1. Tb-doped polar orthorhombic HfO₂ (Pca2₁) with Tb on 12.5% of cation sites and charge-compensating vacancies on 3.12% of O sites, zero external stress, random alloy modelled by one Hf₂₈Tb₄O₆₂ SQS: DFT-LDA (remark: not checked against measurements) average high-frequency dielectric constant ε_∞ 5.02
2. tetragonal (P42/nmc) ZrO2, clamped to the polar phase's (111) plane at 0% biaxial strain, in its own lowest orientation: GGA-PBEsol (remark: not checked against measurements) average high-frequency dielectric constant ε_∞ 5.58
3. tetragonal (P42/nmc) Hf0.5Zr0.5O2 with Ca on 3.12% of the cation sites and compensating vacancies on 1.56% of the O sites, clamped to the polar phase's (111) plane at -3% biaxial strain, in its own lowest orientation, one quasi-random Zr16Hf15CaO63 cell: GGA-PBEsol (remark: not checked against measurements; the tetragonal cell is distorted, and is tetragonal only on average) average high-frequency dielectric constant ε_∞ 5.10
4. Co-doped polar orthorhombic HfO₂ (Pca2₁) with Co on 3.12% of cation sites and charge-compensating vacancies on 1.56% of O sites, zero external stress, random alloy modelled by one Hf₃₁CoO₆₃ SQS: r²SCAN (remark: not checked against measurements) average high-frequency dielectric constant ε_∞ 4.69
5. Sc/V co-doped tetragonal ZrO₂ (P42/nmc) with 3.12% Sc and 3.12% V on the cation sites, zero external stress, random alloy modelled by one Zr₃₀ScVO₆₄ SQS: r²SCAN (remark: not checked against measurements) average high-frequency dielectric constant ε_∞ 5.11
6. Lu-doped polar orthorhombic ZrO₂ (Pca2₁) with Lu on 12.5% of cation sites and charge-compensating vacancies on 3.12% of O sites, zero external stress, random alloy modelled by one Zr₂₈Lu₄O₆₂ SQS: GGA-PBEsol (remark: not checked against measurements) average high-frequency dielectric constant ε_∞ 5.33
7. tetragonal (P42/nmc) Hf0.75Zr0.25O2 with uncompensated vacancies on 3.12% of the O sites, stress-free, one quasi-random Hf24Zr8O62 cell: r²SCAN (remark: not checked against measurements) average high-frequency dielectric constant ε_∞ 5.20
8. Mg/Ta co-doped tetragonal ZrO₂ (P42/nmc) with 3.12% Mg and 6.25% Ta on the cation sites, zero external stress, random alloy modelled by one Zr₂₉Ta₂MgO₆₄ SQS: r²SCAN (remark: not checked against measurements) average high-frequency dielectric constant ε_∞ 5.05
9. polar orthorhombic (Pca21) HfO2 with Ce on 25% of the cation sites, stress-free, one quasi-random Hf24Ce8O64 cell: r2SCAN+rVV10 (remark: not checked against measurements) average high-frequency dielectric constant ε_∞ 5.30
10. m-phase HfO₂ (P21/c) containing aluminum at 3.12% and vanadium at 3.12% of all cations, zero external stress, random alloy modelled by one Hf₃₀AlVO₆₄ SQS: HSE (remark: not checked against measurements) average high-frequency dielectric constant ε_∞ 4.31
11. 6.25 cat.% Y-doped tetragonal (P42/nmc) ZrO₂ with charge-compensating vacancies on 1.56% of the oxygen sites and the dopants filling consecutive cation planes perpendicular to the c axis of the polar phase, Zr₃₀Y₂O₆₃ periodic cell, no epitaxial constraint, relaxed lattice: r²SCAN average high-frequency dielectric constant ε_∞ 5.00
12. monoclinic (P21/c) Hf0.5Zr0.5O2 with Gd on 12.5% of the cation sites and Nb on 12.5% of the cation sites, stress-free, one quasi-random Hf12Zr12Gd4Nb4O64 cell: HSE (remark: not checked against measurements) average high-frequency dielectric constant ε_∞ 4.49
13. polar orthorhombic (Pca21) HfO2 with Bi on 12.5% of the cation sites and compensating vacancies on 3.12% of the O sites, stress-free, one quasi-random Hf28Bi4O62 cell: HSE (remark: not checked against measurements) average high-frequency dielectric constant ε_∞ 4.57
14. P42/nmc-phase HfO₂ whose cation sites are 6.25% Y and whose O sites are 1.56% vacant, the vacancies compensating the dopant, epitaxially strained to the (111) plane of the polar phase at -1% biaxial strain, in its own lowest-energy orientation, single Hf₃₀Y₂O₆₃ SQS: r2SCAN+rVV10 (remark: not checked against measurements; the tetragonal cell is distorted, and is tetragonal only on average) average high-frequency dielectric constant ε_∞ 4.69
15. ZrO₂:(Y,Ta) in the polar Pca2₁ phase, on 12.5% and 12.5% of cation sites respectively, zero external stress, random alloy modelled by one Zr₂₄Y₄Ta₄O₆₄ SQS: GGA-PBEsol (remark: not checked against measurements) average high-frequency dielectric constant ε_∞ 5.48
16. tetragonal (P42/nmc) Hf0.5Zr0.5O2 with Al on 12.5% of the cation sites and compensating vacancies on 3.12% of the O sites, clamped to the polar phase's (001) plane at +2% biaxial strain, in its own lowest orientation, one quasi-random Hf14Zr14Al4O62 cell: GGA-PBEsol (remark: not checked against measurements; the tetragonal cell is distorted, and is tetragonal only on average) average high-frequency dielectric constant ε_∞ 5.01
17. tetragonal (P42/nmc) HfO2, clamped to the polar phase's (101) plane at +1% biaxial strain, in its own lowest orientation: r²SCAN (remark: not checked against measurements) average high-frequency dielectric constant ε_∞ 4.73
18. P42/nmc-phase HfO₂ whose cation sites are 6.25% La and whose O sites are 1.56% vacant, the vacancies compensating the dopant, epitaxially strained to the (111) plane of the polar phase at -2% biaxial strain, in its own lowest-energy orientation, single Hf₃₀La₂O₆₃ SQS: DFT-LDA (remark: not checked against measurements; the tetragonal cell is distorted, and is tetragonal only on average) average high-frequency dielectric constant ε_∞ 5.16
19. Mg-doped polar orthorhombic HfO₂ (Pca2₁) with Mg on 9.38% of cation sites and charge-compensating vacancies on 4.69% of O sites, zero external stress, random alloy modelled by one Hf₂₉Mg₃O₆₁ SQS: r2SCAN+rVV10 (remark: not checked against measurements) average high-frequency dielectric constant ε_∞ 4.54
20. P21/c Hf₀.₅Zr₀.₅O₂ with 18.8% of the cations replaced by La, charge-balanced by O vacancies at 4.69% site concentration, zero external stress, random alloy modelled by one Hf₁₃Zr₁₃La₆O₆₁ SQS: r2SCAN+rVV10 (remark: not checked against measurements) average high-frequency dielectric constant ε_∞ 4.60
21. polar orthorhombic (Pca21) ZrO₂ with Y on 6.25% of the cation sites and F on 3.12% of the anion sites, zero external stress, random alloy modelled by one Zr₃₀Y₂O₆₂F₂ SQS: DFT-LDA (remark: not checked against measurements) average high-frequency dielectric constant ε_∞ 5.35
22. Gd-doped polar orthorhombic Hf₀.₅Zr₀.₅O₂ (Pca2₁) with Gd on 6.25% of cation sites and charge-compensating vacancies on 1.56% of O sites, zero external stress, random alloy modelled by one Hf₁₅Zr₁₅Gd₂O₆₃ SQS: GGA-PBEsol (remark: not checked against measurements) average high-frequency dielectric constant ε_∞ 5.26
23. yttrium- and fluorine-doped tetragonal ZrO₂ (space group P42/nmc) with Y on 3.12% of the cation sites and F on 1.56% of the anion sites, zero external stress, random alloy modelled by one Zr₃₁YO₆₃F SQS: r²SCAN (remark: not checked against measurements) average high-frequency dielectric constant ε_∞ 5.01
24. Sn-doped m-ZrO₂ (P21/c), 12.5 cat% Sn, zero external stress, random alloy modelled by one Zr₂₈Sn₄O₆₄ SQS: r2SCAN+rVV10 (remark: not checked against measurements) average high-frequency dielectric constant ε_∞ 4.83
25. P42/nmc-phase HfO₂ whose cation sites are 6.25% Gd and whose O sites are 1.56% vacant, the vacancies compensating the dopant, epitaxially strained to the (111) plane of the polar phase at +2% biaxial strain, in its own lowest-energy orientation, single Hf₃₀Gd₂O₆₃ SQS: r²SCAN (remark: not checked against measurements; the tetragonal cell is distorted, and is tetragonal only on average) average high-frequency dielectric constant ε_∞ 4.63
26. polar orthorhombic (Pca21) ZrO2 with Sr on 6.25% of the cation sites and compensating vacancies on 3.12% of the O sites, with the dopants filling adjacent cation planes in turn, normal to the polar phase's b axis, stress-free, Zr30Sr2O62 cell: GGA-PBEsol (remark: not checked against measurements) average high-frequency dielectric constant ε_∞ 5.36
27. tetragonal (P42/nmc) ZrO2 with Ge on 6.25% of the cation sites, stress-free, one quasi-random Zr30Ge2O64 cell: r2SCAN+rVV10 (remark: not checked against measurements) average high-frequency dielectric constant ε_∞ 5.04
28. Ga/Ta co-doped tetragonal HfO₂ (P42/nmc) with 12.5% Ga and 12.5% Ta on the cation sites, zero external stress, random alloy modelled by one Hf₂₄Ga₄Ta₄O₆₄ SQS: r²SCAN (remark: not checked against measurements; the tetragonal cell is distorted, and is tetragonal only on average; the cell is held, and may deform if free) average high-frequency dielectric constant ε_∞ 4.69
29. P21/c ZrO₂ with 6.25% of the cations replaced by In, charge-balanced by O vacancies at 1.56% site concentration, zero external stress, random alloy modelled by one Zr₃₀In₂O₆₃ SQS: HSE (remark: not checked against measurements) average high-frequency dielectric constant ε_∞ 4.46
30. Ti-doped m-HfO₂ (P21/c), 9.38 cat% Ti, zero external stress, random alloy modelled by one Hf₂₉Ti₃O₆₄ SQS: GGA-PBEsol (remark: not checked against measurements) average high-frequency dielectric constant ε_∞ 5.16
31. monoclinic (P21/c) Hf0.5Zr0.5O2 with Yb on 18.8% of the cation sites and compensating vacancies on 4.69% of the O sites, stress-free, one quasi-random Hf13Zr13Yb6O61 cell: GGA-PBEsol (remark: not checked against measurements) average high-frequency dielectric constant ε_∞ 4.87
32. monoclinic (P21/c) ZrO2 with La on 6.25% of the cation sites, Ce on 3.12% of the cation sites and compensating vacancies on 1.56% of the O sites, stress-free, one quasi-random Zr29La2CeO63 cell: DFT-LDA (remark: not checked against measurements) average high-frequency dielectric constant ε_∞ 5.37